First-principles data

## zinc-blende GaP (F-43m), H on P's site, charge +2, H relaxed off the site, no free-carrier scattering, 1e20 defects/cm³
r2SCAN + T-matrix and Boltzmann transport results
remark: this method missed its lab check on dopants that give free carriers; the defect's scattering is probably a little low; rough, as an atom is too loosely held to be harmonic
mean phonon-defect scattering rate at 0.5 THz (force-constant perturbation only): 0.18 ns⁻¹
mean phonon-defect scattering rate at 1 THz (force-constant perturbation only): 4.8 ns⁻¹
mean phonon-defect scattering rate at 1.5 THz (force-constant perturbation only): 130 ns⁻¹
mean phonon-defect scattering rate at 2 THz (force-constant perturbation only): 110 ns⁻¹
mean phonon-defect scattering rate at 3 THz (force-constant perturbation only): 90 ns⁻¹

## corundum-type gallium oxide, sodium substitutional on gallium (Na<sub>Ga</sub>), charge -2, no free-carrier scattering, 1e20 defects/cm³
HSE06 (partly with r2SCAN force constants) + T-matrix and Boltzmann transport results
remark: the same calculation in r2SCAN missed its lab check on dopants that give free carriers; the defect's scattering is probably a little low
mean phonon-defect scattering rate at 1.5 THz (force-constant perturbation only): 0.91 ns⁻¹
mean phonon-defect scattering rate at 2 THz (force-constant perturbation only): 3.1 ns⁻¹
mean phonon-defect scattering rate at 3 THz (force-constant perturbation only): 28 ns⁻¹
mean phonon-defect scattering rate at 4 THz (force-constant perturbation only): 65 ns⁻¹
mean phonon-defect scattering rate at 6 THz (force-constant perturbation only): 77 ns⁻¹
mean phonon-defect scattering rate at 8 THz (force-constant perturbation only): 130 ns⁻¹

## zincblende Ge<sub>0.5</sub>Si<sub>0.5</sub>, chromium substitutional on germanium (Cr<sub>Ge</sub>), ordered model, neutral, 2 unpaired electrons, 1e20 defects/cm³
r2SCAN + T-matrix and Boltzmann transport results
remark: this method missed its lab check; leaves out scattering by the defect's spin or reorientation; the real, disordered material conducts heat much less well
mean phonon-defect scattering rate at 0.5 THz (force-constant perturbation only): 0.028 ns⁻¹
mean phonon-defect scattering rate at 1 THz (force-constant perturbation only): 0.47 ns⁻¹
mean phonon-defect scattering rate at 1.5 THz (force-constant perturbation only): 2.8 ns⁻¹
mean phonon-defect scattering rate at 2 THz (force-constant perturbation only): 14 ns⁻¹
mean phonon-defect scattering rate at 3 THz (force-constant perturbation only): 96 ns⁻¹
mean phonon-defect scattering rate at 4 THz (force-constant perturbation only): 60 ns⁻¹

## zincblende indium arsenide (F-43m), tantalum substitutional on indium (Ta<sub>In</sub>), charge +2, no free-carrier scattering, 1e20 defects/cm³
r2SCAN + T-matrix and Boltzmann transport results
remark: this method missed its lab check on dopants that give free carriers; the defect's scattering is probably a little low; the change in the bonds probably reaches beyond the atoms calculated; the host's gap nearly or wholly closes in this functional
mean phonon-defect scattering rate at 0.5 THz (force-constant perturbation only): 0.12 ns⁻¹
mean phonon-defect scattering rate at 1 THz (force-constant perturbation only): 5.4 ns⁻¹
mean phonon-defect scattering rate at 1.5 THz (force-constant perturbation only): 38 ns⁻¹
mean phonon-defect scattering rate at 2 THz (force-constant perturbation only): 71 ns⁻¹

## beta-silicon nitride, oxygen at an interstitial site (O<sub>i</sub>), charge -2, no free-carrier scattering, 1e20 defects/cm³
HSE06 (partly with r2SCAN force constants) + T-matrix and Boltzmann transport results
remark: the same calculation in r2SCAN missed its lab check on dopants that give free carriers; the defect's scattering is probably a little low; this method makes the pure crystal's conductivity far too high
mean phonon-defect scattering rate at 2 THz (force-constant perturbation only): 0.32 ns⁻¹
mean phonon-defect scattering rate at 3 THz (force-constant perturbation only): 4.8 ns⁻¹
mean phonon-defect scattering rate at 4 THz (force-constant perturbation only): 5.7 ns⁻¹
mean phonon-defect scattering rate at 6 THz (force-constant perturbation only): 48 ns⁻¹
mean phonon-defect scattering rate at 8 THz (force-constant perturbation only): 110 ns⁻¹
mean phonon-defect scattering rate at 12 THz (force-constant perturbation only): 130 ns⁻¹

## BN (F-43m), substitutional Cu impurity at the B site, charge -2, defect conc. 1E20 cm-3, w/o free-carrier scattering
PBEsol (partly with r2SCAN force constants) + T-matrix and Boltzmann transport results
remark: the same calculation in r2SCAN missed its lab check on dopants that give free carriers; the defect's scattering is probably a little low; from a small supercell, whose images affect the defect strongly
mean phonon-defect scattering rate at 3 THz (force-constant perturbation only): 0.094 ns⁻¹
mean phonon-defect scattering rate at 4 THz (force-constant perturbation only): 0.31 ns⁻¹
mean phonon-defect scattering rate at 6 THz (force-constant perturbation only): 1.8 ns⁻¹
mean phonon-defect scattering rate at 8 THz (force-constant perturbation only): 7.9 ns⁻¹
mean phonon-defect scattering rate at 12 THz (force-constant perturbation only): 170 ns⁻¹
mean phonon-defect scattering rate at 16 THz (force-constant perturbation only): 150 ns⁻¹

## wurtzite aluminum nitride, gallium substitutional on aluminum (Ga<sub>Al</sub>), neutral, 1e20 defects/cm³
HSE06 (partly with r2SCAN force constants) + T-matrix and Boltzmann transport results
remark: the same calculation in r2SCAN missed its lab check
mean phonon-defect scattering rate at 2 THz (force-constant perturbation only): 0.0050 ns⁻¹
mean phonon-defect scattering rate at 3 THz (force-constant perturbation only): 0.026 ns⁻¹
mean phonon-defect scattering rate at 4 THz (force-constant perturbation only): 0.088 ns⁻¹
mean phonon-defect scattering rate at 6 THz (force-constant perturbation only): 0.78 ns⁻¹
mean phonon-defect scattering rate at 8 THz (force-constant perturbation only): 6.5 ns⁻¹
mean phonon-defect scattering rate at 12 THz (force-constant perturbation only): 4.8 ns⁻¹

## ZnInGaO<sub>4</sub> (indium gallium zinc oxide) (R3m), lithium at an interstitial site (Li<sub>i</sub>), ordered model, charge +1, no free-carrier scattering, 1e20 defects/cm³
r2SCAN + T-matrix and Boltzmann transport results
remark: this method missed its lab check on dopants that give free carriers; the defect's scattering is probably a little low; the real, disordered material conducts heat much less well
mean phonon-defect scattering rate at 0.5 THz (force-constant perturbation only): 0.014 ns⁻¹
mean phonon-defect scattering rate at 1 THz (force-constant perturbation only): 0.21 ns⁻¹
mean phonon-defect scattering rate at 1.5 THz (force-constant perturbation only): 1.3 ns⁻¹
mean phonon-defect scattering rate at 2 THz (force-constant perturbation only): 4.5 ns⁻¹
mean phonon-defect scattering rate at 3 THz (force-constant perturbation only): 48 ns⁻¹
mean phonon-defect scattering rate at 4 THz (force-constant perturbation only): 53 ns⁻¹

## bixbyite In2O3 (Ia-3), Zr on In's site, C2-symmetric In site, charge +1, no free-carrier scattering, 1e20 defects/cm³
PBEsol (partly with r2SCAN force constants) + T-matrix and Boltzmann transport results
remark: the same calculation in r2SCAN missed its lab check on dopants that give free carriers; the defect's scattering is probably a little low
mean phonon-defect scattering rate at 0.5 THz (force-constant perturbation only): 0.0036 ns⁻¹
mean phonon-defect scattering rate at 1 THz (force-constant perturbation only): 0.064 ns⁻¹
mean phonon-defect scattering rate at 1.5 THz (force-constant perturbation only): 0.36 ns⁻¹
mean phonon-defect scattering rate at 2 THz (force-constant perturbation only): 1.4 ns⁻¹
mean phonon-defect scattering rate at 3 THz (force-constant perturbation only): 11 ns⁻¹
mean phonon-defect scattering rate at 4 THz (force-constant perturbation only): 15 ns⁻¹

## 4H-silicon carbide, palladium substitutional on carbon (Pd<sub>C</sub>), 4H polytype, hexagonal (h) C site, charge +2, no free-carrier scattering, 1e20 defects/cm³
r2SCAN + T-matrix and Boltzmann transport results
remark: this method missed its lab check on dopants that give free carriers; the defect's scattering is probably a little low
mean phonon-defect scattering rate at 2 THz (force-constant perturbation only): 0.60 ns⁻¹
mean phonon-defect scattering rate at 3 THz (force-constant perturbation only): 8.7 ns⁻¹
mean phonon-defect scattering rate at 4 THz (force-constant perturbation only): 400 ns⁻¹
mean phonon-defect scattering rate at 6 THz (force-constant perturbation only): 33 ns⁻¹
mean phonon-defect scattering rate at 8 THz (force-constant perturbation only): 76 ns⁻¹
mean phonon-defect scattering rate at 12 THz (force-constant perturbation only): 95 ns⁻¹

## wurtzite ZnO (P63mc), As on O's site, charge -1, no free-carrier scattering, 1e20 defects/cm³
r2SCAN + T-matrix and Boltzmann transport results
remark: this method missed its lab check on dopants that give free carriers; the defect's scattering is probably a little low
mean phonon-defect scattering rate at 1.5 THz (force-constant perturbation only): 6.6 ns⁻¹
mean phonon-defect scattering rate at 2 THz (force-constant perturbation only): 38 ns⁻¹
mean phonon-defect scattering rate at 3 THz (force-constant perturbation only): 58 ns⁻¹
mean phonon-defect scattering rate at 4 THz (force-constant perturbation only): 61 ns⁻¹

## sapphire (alumina), tantalum substitutional on aluminum (Ta<sub>Al</sub>), charge +2, no free-carrier scattering, 1e20 defects/cm³
r2SCAN + T-matrix and Boltzmann transport results
remark: this method missed its lab check on dopants that give free carriers; the defect's scattering is probably a little low
mean phonon-defect scattering rate at 2 THz (force-constant perturbation only): 0.44 ns⁻¹
mean phonon-defect scattering rate at 3 THz (force-constant perturbation only): 2.5 ns⁻¹
mean phonon-defect scattering rate at 4 THz (force-constant perturbation only): 9.3 ns⁻¹
mean phonon-defect scattering rate at 6 THz (force-constant perturbation only): 110 ns⁻¹
mean phonon-defect scattering rate at 8 THz (force-constant perturbation only): 150 ns⁻¹
mean phonon-defect scattering rate at 12 THz (force-constant perturbation only): 170 ns⁻¹

## zincblende boron arsenide, fluorine substitutional on arsenic (F<sub>As</sub>), neutral, F relaxed off the site, 1e20 defects/cm³
PBEsol (partly with r2SCAN force constants) + T-matrix and Boltzmann transport results
remark: the same calculation in r2SCAN missed its lab check; from a small supercell, whose images affect the defect strongly
mean phonon-defect scattering rate at 1.5 THz (force-constant perturbation only): 2.8 ns⁻¹
mean phonon-defect scattering rate at 2 THz (force-constant perturbation only): 220 ns⁻¹
mean phonon-defect scattering rate at 3 THz (force-constant perturbation only): 56 ns⁻¹
mean phonon-defect scattering rate at 4 THz (force-constant perturbation only): 92 ns⁻¹
mean phonon-defect scattering rate at 6 THz (force-constant perturbation only): 87 ns⁻¹
mean phonon-defect scattering rate at 8 THz (force-constant perturbation only): 73 ns⁻¹

## zinc-blende GaAs (F-43m), La on Ga's site, neutral, La relaxed off the site, 1e20 defects/cm³
PBEsol (partly with r2SCAN force constants) + T-matrix and Boltzmann transport results
remark: the same calculation in r2SCAN missed its lab check; from a small supercell, whose images affect the defect strongly
mean phonon-defect scattering rate at 0.5 THz (force-constant perturbation only): 0.17 ns⁻¹
mean phonon-defect scattering rate at 1 THz (force-constant perturbation only): 4.5 ns⁻¹
mean phonon-defect scattering rate at 1.5 THz (force-constant perturbation only): 110 ns⁻¹
mean phonon-defect scattering rate at 2 THz (force-constant perturbation only): 92 ns⁻¹
mean phonon-defect scattering rate at 3 THz (force-constant perturbation only): 77 ns⁻¹
mean phonon-defect scattering rate at 4 THz (force-constant perturbation only): 69 ns⁻¹

## periclase (magnesium oxide), tin substitutional on magnesium (Sn<sub>Mg</sub>), neutral, 1e20 defects/cm³
r2SCAN + T-matrix and Boltzmann transport results
remark: this method missed its lab check
mean phonon-defect scattering rate at 2 THz (force-constant perturbation only): 0.30 ns⁻¹
mean phonon-defect scattering rate at 3 THz (force-constant perturbation only): 1.9 ns⁻¹
mean phonon-defect scattering rate at 4 THz (force-constant perturbation only): 9.1 ns⁻¹
mean phonon-defect scattering rate at 6 THz (force-constant perturbation only): 160 ns⁻¹
mean phonon-defect scattering rate at 8 THz (force-constant perturbation only): 140 ns⁻¹
mean phonon-defect scattering rate at 12 THz (force-constant perturbation only): 170 ns⁻¹

## c-silicon, substitutional gold dopant (Au<sub>Si</sub>), charge -1, no free-carrier scattering, 1e20 defects/cm³
r2SCAN + T-matrix and Boltzmann transport results
remark: this method missed its lab check on dopants that give free carriers; rough, as its electronic state depends on the k-points; sensitive to a small gap between the defect's levels
mean phonon-defect scattering rate at 1 THz (force-constant perturbation only): 1.1 ns⁻¹
mean phonon-defect scattering rate at 1.5 THz (force-constant perturbation only): 8.0 ns⁻¹
mean phonon-defect scattering rate at 2 THz (force-constant perturbation only): 54 ns⁻¹
mean phonon-defect scattering rate at 3 THz (force-constant perturbation only): 240 ns⁻¹
mean phonon-defect scattering rate at 4 THz (force-constant perturbation only): 140 ns⁻¹
mean phonon-defect scattering rate at 6 THz (force-constant perturbation only): 94 ns⁻¹

## wurtzite gallium nitride, manganese substitutional on gallium (Mn<sub>Ga</sub>), neutral, 4 unpaired electrons, 1e20 defects/cm³
r2SCAN + T-matrix and Boltzmann transport results
remark: this method missed its lab check; leaves out scattering by the defect's spin or reorientation
mean phonon-defect scattering rate at 1 THz (force-constant perturbation only): 0.23 ns⁻¹
mean phonon-defect scattering rate at 1.5 THz (force-constant perturbation only): 1.3 ns⁻¹
mean phonon-defect scattering rate at 2 THz (force-constant perturbation only): 4.4 ns⁻¹
mean phonon-defect scattering rate at 3 THz (force-constant perturbation only): 45 ns⁻¹
mean phonon-defect scattering rate at 4 THz (force-constant perturbation only): 48 ns⁻¹
mean phonon-defect scattering rate at 6 THz (force-constant perturbation only): 30 ns⁻¹

## zincblende indium phosphide (F-43m), arsenic substitutional on indium (As<sub>In</sub>), charge +2, no free-carrier scattering, 1e20 defects/cm³
PBEsol (partly with r2SCAN force constants) + T-matrix and Boltzmann transport results
remark: the same calculation in r2SCAN missed its lab check on dopants that give free carriers; the defect's scattering is probably a little low
mean phonon-defect scattering rate at 0.5 THz (force-constant perturbation only): 0.0082 ns⁻¹
mean phonon-defect scattering rate at 1 THz (force-constant perturbation only): 0.26 ns⁻¹
mean phonon-defect scattering rate at 1.5 THz (force-constant perturbation only): 12 ns⁻¹
mean phonon-defect scattering rate at 2 THz (force-constant perturbation only): 61 ns⁻¹
mean phonon-defect scattering rate at 3 THz (force-constant perturbation only): 24 ns⁻¹

## C (carbon) (Fd-3m), substitutional potassium dopant (K<sub>C</sub>), charge +1, 2 unpaired electrons, no free-carrier scattering, 1e20 defects/cm³
PBEsol (partly with r2SCAN force constants) + T-matrix and Boltzmann transport results
remark: the same calculation in r2SCAN missed its lab check on dopants that give free carriers; leaves out scattering by the defect's spin or reorientation; from a small supercell, whose images affect the defect strongly; rough, as it relaxed to another structure than r2SCAN's; that move may be an artifact of one k-point; rough, as its distortion may be an artifact of one k-point
mean phonon-defect scattering rate at 4 THz (force-constant perturbation only): 1.2 ns⁻¹
mean phonon-defect scattering rate at 6 THz (force-constant perturbation only): 8.2 ns⁻¹
mean phonon-defect scattering rate at 8 THz (force-constant perturbation only): 63 ns⁻¹
mean phonon-defect scattering rate at 12 THz (force-constant perturbation only): 240 ns⁻¹
mean phonon-defect scattering rate at 16 THz (force-constant perturbation only): 170 ns⁻¹
mean phonon-defect scattering rate at 24 THz (force-constant perturbation only): 120 ns⁻¹

## zincblende aluminum arsenide, hydrogen at an interstitial site (H<sub>i</sub>), charge -1, no free-carrier scattering, 1e20 defects/cm³
HSE06 (partly with r2SCAN force constants) + T-matrix and Boltzmann transport results
remark: the same calculation in r2SCAN missed its lab check on dopants that give free carriers; the defect's scattering is probably a little low
mean phonon-defect scattering rate at 0.5 THz (force-constant perturbation only): 0.014 ns⁻¹
mean phonon-defect scattering rate at 1 THz (force-constant perturbation only): 0.28 ns⁻¹
mean phonon-defect scattering rate at 1.5 THz (force-constant perturbation only): 2.6 ns⁻¹
mean phonon-defect scattering rate at 2 THz (force-constant perturbation only): 70 ns⁻¹
mean phonon-defect scattering rate at 3 THz (force-constant perturbation only): 69 ns⁻¹
mean phonon-defect scattering rate at 4 THz (force-constant perturbation only): 47 ns⁻¹

## rutile germanium dioxide (P4<sub>2</sub>/mnm), hafnium substitutional on germanium (Hf<sub>Ge</sub>), neutral, 1e20 defects/cm³
PBEsol (partly with r2SCAN force constants) + T-matrix and Boltzmann transport results
remark: the same calculation in r2SCAN missed its lab check
mean phonon-defect scattering rate at 1.5 THz (force-constant perturbation only): 0.34 ns⁻¹
mean phonon-defect scattering rate at 2 THz (force-constant perturbation only): 4.3 ns⁻¹
mean phonon-defect scattering rate at 3 THz (force-constant perturbation only): 12 ns⁻¹
mean phonon-defect scattering rate at 4 THz (force-constant perturbation only): 31 ns⁻¹
mean phonon-defect scattering rate at 6 THz (force-constant perturbation only): 44 ns⁻¹
mean phonon-defect scattering rate at 8 THz (force-constant perturbation only): 54 ns⁻¹

## zincblende aluminum phosphide, boron substitutional on aluminum (B<sub>Al</sub>), neutral, 1e20 defects/cm³
PBEsol (partly with r2SCAN force constants) + T-matrix and Boltzmann transport results
remark: the same calculation in r2SCAN missed its lab check
mean phonon-defect scattering rate at 1 THz (force-constant perturbation only): 0.061 ns⁻¹
mean phonon-defect scattering rate at 1.5 THz (force-constant perturbation only): 0.36 ns⁻¹
mean phonon-defect scattering rate at 2 THz (force-constant perturbation only): 1.5 ns⁻¹
mean phonon-defect scattering rate at 3 THz (force-constant perturbation only): 18 ns⁻¹
mean phonon-defect scattering rate at 4 THz (force-constant perturbation only): 67 ns⁻¹
mean phonon-defect scattering rate at 6 THz (force-constant perturbation only): 100 ns⁻¹